First-principles data

zinc-blende GaAs [F-43m], substitutional P impurity at the Ga site (P_Ga), charge +1, spin 1/2, about C3v symmetry, nucleus: As with 1 P at 2.42 Å and 3 Ga at 2.50 Å, 3.96 Å from the atom with the most spin by PBEsol on HSE06 geometries -> ⁷⁵As nuclear quadrupole coupling constant 140 MHz, site spin magnetisation (Voronoi-cell integration) 0.072 electrons